formula, space group, functional, shear modulus [GPa], Young's modulus [GPa], Poisson ratio, density [g/cm³], hydrostatic bulk modulus [GPa], universal anisotropy index, experiment
Y-Pt-Ga compound YPt4Ga6, P-6m2, r2SCAN, 35.9, 99.7, 0.39, 11.5, 147, 0.47, -
Ca-Zn compound CaZn, Pnma, r2SCAN, 12.9, 34.4, 0.33, 3.33, 32.6, 2.3, "CaZn (CrB type, Cmcm): density 3.23 g/cm³ (X-ray density, X-ray diffraction)"
nickel gallium telluride NiGaTe, R-3m, r²SCAN+rVV10, 23.2, 60.9, 0.31, 7.39, 50.3, 1.2, -
Ba-Mg-Zn compound BaMg4Zn2, Cmmm, r2SCAN, 15.2, 40.2, 0.32, 3.46, 36.8, 4.5, -
lithium cerium nitride Li2CeN2, P-3m1, r2SCAN, 68.0, 171, 0.26, 5.02, 117, 0.70, -
C9H15NO7S, P1, r²SCAN+rVV10, 8.3, 21.0, 0.26, 1.68, 14.1, 1.2, -
Pb5Al3F19 phase V, -, r2SCAN, 22.5, 57.4, 0.27, 6.62, 39.9, 0.82, -
Y-Pd-Cu compound Y2PdCu, P21/m, r2SCAN, 26.0, 70.5, 0.35, 6.56, 79.1, 0.29, -
ordered LaIn0.5Al1.5, Fmmm, r2SCAN, 46.5, 112, 0.20, 4.92, 59.1, 0.33, -
MnRh3Zn4, P4/mmm, r2SCAN, 70.8, 185, 0.31, 9.58, 158, 1.4, -
tungsten nickel phosphide WNiP, P-62m, r2SCAN, 92.1, 248, 0.35, 12.4, 270, 0.08, -
yttrium iron zinc carbide Y2FeZnC, P4/mmm, r2SCAN, 57.9, 144, 0.25, 5.62, 94.4, 0.95, -
CaLaRh2Al4, Amm2, r2SCAN, 40.4, 102, 0.27, 5.08, 67.5, 0.80, -
Sc-Ga-Sn compound Sc2GaSn, P21/m, r2SCAN, 47.8, 120, 0.25, 5.30, 79.6, 0.76, -
La4O4Se3, Amm2, r2SCAN, 31.5, 83.7, 0.33, 6.10, 80.2, 3.2, "density 6.19 g/cm³ (single crystal, directly measured density)"
tantalum silicide Ta5Si, Cmmm, r2SCAN, 63.5, 173, 0.36, 15, 205, 2.8, Ta5Si (hexagonal): density 12.86 g/cm³ (theoretical density)